Simulation summary

When Al(N(CH3)2)3 adsorbed on Al-terminated γ-TiAl(110) is calculated with rev-vdW-DF2 (remark: this method missed its lab check on binding energies), the harmonic ΔG_ads at 200 °C, 10 Pa is -1.14 eV, the harmonic ΔG_ads at 300 °C, 10 Pa is -0.82 eV and the harmonic ΔG_ads at 400 °C, 10 Pa is -0.51 eV.
When O2 adsorbed on hydroxylated α-Al2O3(0001), with 15.3 bridging OH per nm² (coverage 0.73 per nm², intact) is calculated with ωB97M-V//r2SCAN+rVV10 (remark: not checked against measurements), the adsorption energy E_ads (negative = exothermic) is -0.14 eV.
We ran LC-ωPBE-D3(BJ)/SMD//B3LYP-D4 with no outer waters on the aqueous equilibrium [Pb(H2O)6]²⁺ + HO2⁻ ⇌ [Pb(HO2)(H2O)4]⁺ + 2 H2O (ligand, in any protonation state: peroxide) (remark: the same calculation in ωB97M-V/SMD missed its lab check; the method's mean absolute error on like measurements is 8.8 log units) and found that its base-10 logarithm of the binding constant K at 25 °C is 11.9.
We ran r2SCAN+rVV10 on the band of the rock of CH3 bonded to Si (mixed with the wag of SiH2 bonded to C and Ge; 2 modes per cell) at the reacting site after the step SiH3CH3(g) → SiH2CH3* + H* (at two bonded surface atoms (bare Ge and bare Ge)) on Ge(110) slab with H atoms on the remaining surface sites (1.4 nm² cell) (remark: the product may have lower forms) and found that its harmonic vibrational frequency (intensity-weighted average) is 861 cm⁻¹ and its vibrational wavenumber in the harmonic approximation with hydrogen exchanged for deuterium is 670 cm⁻¹.
When polar orthorhombic (Pca21) ZrO2 with Y on 6.25% of the cation sites and Nb on 6.25% of the cation sites ((001) film at -2% biaxial strain, one quasi-random Zr28Y2Nb2O64 cell, uniform polarization reversal through the tetragonal structure) is calculated with r2SCAN+rVV10, the mean displacement of the anion sublattice relative to the cation sublattice is 0.605 angstrom and the Z* of an anion averaged over its travel is -2.05 e.
When the sulfur adatom on graphene is calculated with transition-state theory on r2SCAN+rVV10 (remark: this method missed its lab check on barriers), the hopping rate per path in the easiest direction at 25 °C is 9.2e+07 s⁻¹, the hopping rate per path in the easiest direction at 100 °C is 1e+09 s⁻¹, the hopping rate per path in the easiest direction at 250 °C is 1.6e+10 s⁻¹ and the hopping rate per path in the easiest direction at 400 °C is 7.7e+10 s⁻¹.
When the reaction Si-CH3 + H2S → Si-SH + CH4 of one molecule with one Si-CH3 bond in organosilicate glass (SiCOH) with CH3/Si = 2/3 (Si27C18O45H54 model) (at one 1.84 Å bond picked for a low transition state, with the attacked Si bonded to 3 O and 1 C, and the leaving C to 3 H and 1 Si at angles of 109°, 112° and 112° to the bond, at the transition state) is calculated with r2SCAN+rVV10 (remark: the glass is a bond-switching model), the imaginary frequency (rest of the glass fixed) is 528 cm⁻¹, the Si(attacked)–C(leaving) distance is 2.19 angstrom, the distance between the attacked Si and the S of the molecule is 2.70 angstrom, the internuclear distance r from the transferred H to the S of the attacking molecule is 1.87 angstrom and the distance between the leaving C and the transferred H is 1.26 angstrom.
We ran LAK + Boltzmann transport with a constant mean free path on TaRhP in Pnma, no. 62 (r2SCAN structure, axes b < a < c) (remark: the same calculation in r2SCAN missed its lab check) and found that its 295 K Hall concentration (unsigned, from the mean Hall coefficient) is 2.01 ×10²² cm⁻³ and its ratio of Hall mobility to mean free path (in nm) at 295 K is 1.96 cm²/Vs.
We ran HSE06-D3(BJ)//r2SCAN+rVV10 on the reaction Si-H* + MoOCl4 → Si-MoOCl3* + HCl (ligand exchange on a hydrogen-ended surface) on H-terminated Si(100)-(2×1) with one H per dimer atom (1.18 nm² cell) (remark: not checked against measurements; a more strongly bound state lies off this path; its electronic state is in doubt) and found that its precursor-state adsorption energy before reaction (negative = bound) is -0.87 eV.
We ran r2SCAN + T-matrix and Boltzmann transport on Er on C's site in 4H-SiC in P63mc (4H polytype, quasi-cubic (k) C site, charge +2, 1 unpaired electron, Er relaxed off the site, no free-carrier scattering, 1e20 defects/cm³, averaged over directions) (remark: this method missed its lab check on dopants that give free carriers; the defect's scattering is probably a little low; leaves out scattering by the defect's spin or reorientation) and found that its κ_lat at 300 K with boundary scattering (L = 20 nm) is 19.7 W m⁻¹ K⁻¹, its κ_lat at 300 K with boundary scattering (L = 100 nm) is 34.2 W m⁻¹ K⁻¹ and its κ_lat at 300 K with boundary scattering (L = 1000 nm) is 47.0 W m⁻¹ K⁻¹.
We ran optB88-vdW//r2SCAN+rVV10 on the reaction [C4H11N]* + MoO2Cl2 → [C4H11N]·MoO2Cl2 at a full inhibitor layer of butylamine (bound by BuNH2 → C4H11N*; 1.7 per nm²) on a-Si3N4 with 4.3 NH2/nm² and 4.3 NH/nm² (1.16 nm² cell) (remark: not checked against measurements; its edge-sharing tetrahedra may be unusually reactive; one patch of a glass that a learned potential made; the slab has a lower form) and found that its ΔE, separated reactants → adsorbed products is -1.59 eV and its reaction energy between isolated reactants and isolated products is -0.18 eV.
When SiHCl adsorbed on Mo(321) is calculated with rev-vdW-DF2 (remark: this method missed its lab check), the formation energy relative to SiH4(g), HCl(g) and H2(g) is -3.09 eV.
When tetragonal (P42/nmc) HfO2 with Al on 6.25% of the cation sites and compensating vacancies on 1.56% of the O sites (clamped to the polar phase's (001) plane at -3% biaxial strain, in its own lowest orientation, one quasi-random Hf30Al2O63 cell) is calculated with GGA-PBEsol (remark: not checked against measurements; the tetragonal cell is distorted, and is tetragonal only on average), the calculated band gap E_g (counting any defect levels) is 4.13 eV.
We ran a collision-limit estimate on CCSD(T)//PBE0-D3(BJ) on the gas-phase reaction Ti(NMe2)3(OiPr) → Ti(NMe2)2(OiPr) + NMe2 (remark: not checked against measurements) and found that its log₁₀ of the upper-bound high-pressure-limit rate coefficient in s⁻¹ at 200 °C is -17.2, its log₁₀ of the upper-bound high-pressure-limit rate coefficient in s⁻¹ at 300 °C is -10.7 and its log₁₀ of the upper-bound high-pressure-limit rate coefficient in s⁻¹ at 400 °C is -6.1.
When thermal ALD of NbSi2 on Si-terminated NbSi2(10-12) using Nb(CH3O)5, SiCl4 and H2 in sequence (doses: 10 Pa for 2 s then 100 Pa for 10 s then 100 Pa for 10 s, with 5 s purges) is calculated with a mean-field microkinetic model on r2SCAN+rVV10//rev-vdW-DF2 (worse than guessing on published processes) (remark: this model missed its lab check; growth from the precursor alone may be false; the model has no sink for the precursor's carbon, so any that stays limits growth; saturation is unsure, as dense layers rebuild the surface; no growth of NbSi2, with solid C favoured; that may be false, as this functional puts deposition too far uphill; not yet steady), the net per-cycle Nb growth at 200 °C is 0.012 atoms/nm² and the net per-cycle Si growth at 200 °C is 0.00 atoms/nm².
When P21/c ZrO2 with 6.25% of the cations replaced by C (stress-free, one quasi-random Zr30C2O64 cell) is calculated with r2SCAN+rVV10, the lattice parameter β of the monoclinic cell is 99.3 degrees and the crystal volume per cation-sublattice site is 35.17 Å³.
We ran GGA-PBEsol on a SrTiO3–LaScO3 perovskite superlattice with (110) orientation (1 and 1 cation planes in turn, stress-free, space group P21) (remark: not checked against measurements) and found that its minimum Γ-point optical phonon wavenumber (40-atom cell, without LO/TO splitting) is 63 cm⁻¹ and its maximum zone-center optical frequency ω_max for the 40-atom cell excluding LO-TO splitting is 749 cm⁻¹.
When calcium-doped ZrO2 in the polar Pca2_1 phase, Ca on 3.12% of cation sites with compensating V_O on 1.56% of O sites ((111) film at +3% biaxial strain, one quasi-random Zr31CaO63 cell, lowest unconstrained path found for polarization reversal in 32 formula units) is calculated with LDA (remark: not checked against measurements), the barrier height for polarization switching is 12.7 meV per formula unit.
When single Ti atom on unsupported graphene with a six-carbon hole (one ring) functionalized with H, one per rim atom on all 6 rim atoms is calculated with r2SCAN+rVV10 (remark: this method missed its lab check), the energy of the transition state for crossing the sheet, with the free atom as zero is -0.64 eV, the energy of the penetration transition state referenced to bulk Ti is 4.24 eV and the transition-state energy of through-layer migration, adatom on the pristine layer as reference is 0.86 eV.
When the reaction GaOBr(g) + e⁻ → GaBr⁺(g) + O⁻(g) + e⁻ is calculated with r2SCAN-D4//ωB97X-D3(BJ) (remark: not checked against measurements), the thermochemical threshold at 0 K is 11.36 eV.
When V_O–S complex near the a-Al2O3/a-InGaZn4O7 interface (0.2 Å into the amorphous Al2O3 from interface 1) is calculated with HISS (remark: one site in one model; a metastable level in HSE06; the same calculation in HSE06 missed its lab check), the +1/0 CTL referenced to the VBM of amorphous InGaZn4O7 is 1.10 eV.
We ran detailed balance with unit sticking on rev-vdW-DF2 on PH3 adsorbed on Mo/N-terminated β-Mo2N(001) (remark: this method missed its lab check on binding energies) and found that its log10(k_d/s⁻¹) for desorption at 200 °C is 2.7, its log10(k_d/s⁻¹) for desorption at 300 °C is 4.8 and its log10(k_d/s⁻¹) for desorption at 400 °C is 6.3.
When the H_{S} defect in 3R-molybdenum(IV) sulfide in R3m, no. 160 (on the 3a site with 3 Mo neighbours at a mean 2.40 Å) is calculated with HSE, the d_min(H–Mo), q = +1 is 2.06 angstrom, the H dopant offset from the lattice site at q = +1 is 0.54 angstrom, the d_min(H–Mo), q = 0 is 2.03 angstrom and the H dopant offset from the lattice site at q = 0 is 0.60 angstrom.
When a C atom (bonded to O and Co, and to 3 Ru of the surface; one of 2 alike) of intact adsorbed CoCp(CO)2 on bare Ru(0001) (coverage 0.99 per nm²) is calculated with RPBE ΔSCF on r2SCAN+rVV10 geometries (remark: not checked against measurements; at best metastable, as a reacted form is lower), the shift in carbon 1s binding energy from that of carbon bonded to oxygen and cobalt in dicarbonyl(cyclopentadienyl)cobalt vapour, once the work function of the surface without the adsorbate is added is -2.39 eV.